DFT results

We ran DFT (PBEsol) on Ti2ScKO6 (P4/mmm) (at a pressure of 6 GPa) and found that its average volume per atom is 10.9 Å³/atom.
We ran r2SCAN meta-GGA on In2NiPd3Au2 (Amm2) and found that its average volume per atom is 16.2 Å³/atom.
When Pt3ReSc2Si4 (P-4m2) is calculated with HSE12, the average volume per atom is 16.2 Å³/atom.
When ScTlTe2O8 (P-3m1) is calculated with r2SCAN meta-GGA, the average volume per atom is 18.2 Å³/atom.
We ran DFT (PBEsol) on Cu6SrF8 (R-3) (biaxial ε∥ = +0.75%, (0001) plane) and found that its average volume per atom is 12.3 Å³/atom.
We ran r2SCAN meta-GGA on Al3Rh2Fe (P4/mmm) and found that its average volume per atom is 12.6 Å³/atom.
When Ba2IrO4 (I4/mmm) (+0.8% biaxial strain in the (100) plane) is calculated with PET-MAD-S 1.6 (machine-learned potential), the average volume per atom is 15.5 Å³/atom.
When Y2Pt3PdGa2 (P3m1) is calculated with DFT (PBEsol), the average volume per atom is 18.2 Å³/atom.
When Sn2PbBeAs4 (I-4) is calculated with r2SCAN meta-GGA, the average volume per atom is 27.5 Å³/atom.
We ran DFT (PBEsol) on Sn3CdSe4 (R-3m) (R3m configuration, 12% heteroatomic pairs) and found that its average volume per atom is 25.3 Å³/atom.
When Ca2CPNIBr (Pm) is calculated with DFT (PBEsol), the average volume per atom is 25.9 Å³/atom.
When Pb3Sn3Se5Te (P3m1) is calculated with DFT (PBEsol), the average volume per atom is 27.9 Å³/atom.
We ran PET-OMat-S (machine-learned potential) on Zn3MgSr4Ge4 (Pmm2) and found that its average volume per atom is 25.8 Å³/atom.
We ran DFT (PBEsol) on Mn3CrMo4 (P4/mmm) (biaxial ε∥ = +3%, (001) plane) and found that its average volume per atom is 13.4 Å³/atom.
We ran SevenNet-l3i5 (machine-learned potential) on HfCdF6 (R-3) and found that its average volume per atom is 18.5 Å³/atom.
We ran DFT (PBEsol) on Zr2Ag5 (I4/mmm) and found that its average volume per atom is 18.2 Å³/atom.